Ti2BSn [P63/mmc]
functional: PBEsol
calculated band gap Eg: 0.00 eV

orthorhombic TiNbGe2Si2 [F222, No. 22], uniaxially strained by +2% along [010]
functional: revPBE
calculated band gap Eg: 0.00 eV

cubic LaSnAlTiO6 [F-43m, No. 216]
functional: HSE06
calculated band gap Eg: 3.07 eV

monoclinic Na2CuF4 [P2_1/c, No. 14], uniaxially strained by +1% along [010]
functional: PBE
calculated band gap Eg: 1.02 eV